DFT results

PBE0-D3(BJ)//ωB97X-D3(BJ) predicts that the reactant complex of the gas-phase reaction Al(CH3CH(CH3)O)(CH3)2 + Si(OCH3)(OSiH3)3 → Al(CH3O)(CH3)2 + Si(OSiH3)3(OCH(CH3)2) (singlet; second reactant: a molecular model of a methoxy group; surface modeled: silica) (remark: not checked against measurements) has an enthalpy at 298 K relative to the separated reactants of -96.1 kJ/mol.

r2SCAN-D4//ωB97X-D3(BJ) gives the reactant complex of the gas-phase reaction HfCp2Cl2 + Si(O)(OSiH3)2 → Hf(OSiCl(OSiH3)2)Cp2Cl (singlet; second reactant: a molecular model of a silanone, which is an Si=O; surface modeled: silica) (remark: not checked against measurements) an enthalpy at 298 K relative to the separated reactants of -75.6 kJ/mol.

PBE0-D3(BJ)//ωB97X-D3(BJ) predicts that the complex of RuOF₃ with CH₃F produced in the gas-phase abstraction reaction between RuOF₄ and CH₃ (spin-1/2 state) (remark: not checked against measurements) has an enthalpy at 298 K relative to the separated reactants of -225.7 kJ/mol.

PW6B95-D3(BJ)//ωB97X-D3(BJ) predicts that the product complex of the gas-phase protolysis Rh(C2H4)2Cp + HI → Rh(C2H4)2I + CpH (singlet) (remark: not checked against measurements) has an enthalpy at 298 K relative to the separated reactants of -30.9 kJ/mol.

PBE0-D3(BJ)//ωB97X-D3(BJ) predicts that the reactant complex of the gas-phase reaction Si(CH3)3(N(CH3)2) + Si(O)(OSiH3)2 → Si(CH3)3(OSi(OSiH3)2(N(CH3)2)) (singlet; second reactant: a molecular model of a silanone, which is an Si=O; surface modeled: silica) (remark: not checked against measurements) has an enthalpy at 298 K relative to the separated reactants of -175.5 kJ/mol.

PW6B95-D3(BJ)//ωB97X-D3(BJ) gives an intermediate of the gas-phase ligand exchange Rh(CH2CHCHCH2)Cp + AlCl3 → Rh(CH2CHCHCH2)Cl + AlCpCl2 (on the singlet surface, new bonds made with the old ones still present) (remark: not checked against measurements) an enthalpy at 298 K relative to the separated reactants of -31.8 kJ/mol.

PW6B95-D3(BJ)//ωB97X-D3(BJ) predicts that the reactant complex of the gas-phase reaction Hf(N(CH3)2)4 + cyclo[NHSiH2NHSiH2] → Hf(cyclo[NSiH2NHSiH2])(N(CH3)2)3 + HN(CH3)2 (singlet; second reactant: a molecular model of a silazane ring of two Si; surface modeled: silicon nitride) (remark: not checked against measurements; a structure keeps a stray imaginary mode) has an enthalpy at 298 K relative to the separated reactants of -86.4 kJ/mol.

r2SCAN-D4//ωB97X-D3(BJ) gives the reactant complex of the gas-phase silylation AlF3 + Si2H6 → Al(SiH3)F2 + SiH3F (singlet) (remark: not checked against measurements) an enthalpy at 298 K relative to the separated reactants of -43.3 kJ/mol.